Simulation summary

Measurements on BiCuS2 (Pnma) find a band gap of 1.65 eV and a band gap of 1.65 eV (approximate value). HSE06 hybrid DFT gives emplectite BiCuS2 a calculated lowest direct bandgap of 1.48 eV, a calculated band gap in the presence of spin-orbit coupling of 1.06 eV and a calculated direct band gap with SOC of 1.21 eV.
HSE06 hybrid DFT predicts that CaTa2N4 [Cmcm] has a calculated lowest direct bandgap of 1.65 eV, a calculated band gap in the presence of spin-orbit coupling of 1.16 eV and a calculated direct band gap with SOC of 1.66 eV.
HSE06 hybrid DFT gives orthorhombic MgMnHfS4 [Imma, no. 74] a calculated lowest direct bandgap of 1.28 eV and a calculated band gap in the presence of spin-orbit coupling of 1.28 eV.
HSE06 hybrid DFT gives PbTaSbO6 [P-31c] a calculated lowest direct bandgap of 3.00 eV, a calculated band gap in the presence of spin-orbit coupling of 2.95 eV and a calculated direct band gap with SOC of 2.95 eV.
HSE06 hybrid DFT gives γ-nickel orthosilicate a calculated lowest direct bandgap of 4.97 eV.
HSE06 hybrid DFT predicts that Mn2ZrGe4O12 [P4/nbm] has a calculated lowest direct bandgap of 3.39 eV.
HSE06 hybrid DFT gives Ba2HgO3 [R-3m] a calculated lowest direct bandgap of 3.52 eV, a calculated band gap in the presence of spin-orbit coupling of 3.44 eV and a calculated direct band gap with SOC of 3.44 eV.
HSE06 hybrid DFT predicts that triclinic C22H24O6S2 [P-1, no. 2] has a calculated lowest direct bandgap of 4.43 eV and a calculated band gap in the presence of spin-orbit coupling of 4.43 eV.
HSE06 hybrid DFT gives orthorhombic In12Ga4Ir2O15 [Pnn2, no. 34] a calculated lowest direct bandgap of 2.41 eV, a calculated band gap in the presence of spin-orbit coupling of 2.38 eV and a calculated direct band gap with SOC of 2.38 eV.
HSE06 hybrid DFT gives rhombohedral CsAg2CeCl6 [R-3, no. 148] a calculated lowest direct bandgap of 4.52 eV.
HSE06 hybrid DFT predicts that monoclinic Rb3Pb2NpS6 [C2/m, no. 12] has a calculated lowest direct bandgap of 1.43 eV.
HSE06 hybrid DFT gives trigonal RbNdSnBr6 [P312, no. 149] (remark: 4f levels left out) a calculated lowest direct bandgap of 4.12 eV, a calculated band gap in the presence of spin-orbit coupling of 3.95 eV and a calculated direct band gap with SOC of 3.95 eV.
HSE06 hybrid DFT gives monoclinic CeY2In3Te6 [C2/m, no. 12] a calculated lowest direct bandgap of 1.12 eV.
r2SCAN meta-GGA predicts that rhombohedral PbY3O6 [R-3, no. 148] has a calculated lowest direct bandgap of 2.19 eV and a calculated band gap in the presence of spin-orbit coupling of 2.01 eV.
HSE06 hybrid DFT predicts that Rb2YScTe4 [P2/m] has a calculated lowest direct bandgap of 1.76 eV, a calculated band gap in the presence of spin-orbit coupling of 1.44 eV and a calculated direct band gap with SOC of 1.44 eV.
HSE06 hybrid DFT gives monoclinic Sr2Zn2AsP2 [C2/m, no. 12] a calculated lowest direct bandgap of 0.70 eV and a calculated band gap in the presence of spin-orbit coupling of 0.63 eV.
HSE06 hybrid DFT predicts that La2Zr2O5Se2 [I4/mmm] has a calculated lowest direct bandgap of 2.76 eV, a calculated band gap in the presence of spin-orbit coupling of 2.59 eV and a calculated direct band gap with SOC of 2.59 eV.
HSE06 hybrid DFT gives orthorhombic NiCoF4 [Cmmm, no. 65] a calculated lowest direct bandgap of 4.98 eV.
HSE06 hybrid DFT gives C11H17NO2 [P21] a calculated lowest direct bandgap of 5.36 eV and a calculated band gap in the presence of spin-orbit coupling of 5.23 eV.
HSE06 hybrid DFT predicts that monoclinic CoSeO3·H2O [P21/c, no. 14] has a calculated lowest direct bandgap of 4.70 eV.
HSE06 hybrid DFT gives monoclinic Sb3AsTe6 [P21/m, no. 11] a calculated lowest direct bandgap of 0.47 eV, a calculated band gap in the presence of spin-orbit coupling of 0.30 eV and a calculated direct band gap with SOC of 0.37 eV.
HSE06 hybrid DFT gives trigonal InGaIrO6 [P-31c, no. 163] a calculated lowest direct bandgap of 1.66 eV.
HSE06 hybrid DFT predicts that CsK2VCl6 [R3] has a calculated lowest direct bandgap of 3.21 eV.
HSE06 hybrid DFT gives RbLiSr2Br6 [R3] a calculated lowest direct bandgap of 5.72 eV, a calculated band gap in the presence of spin-orbit coupling of 5.57 eV and a calculated direct band gap with SOC of 5.57 eV.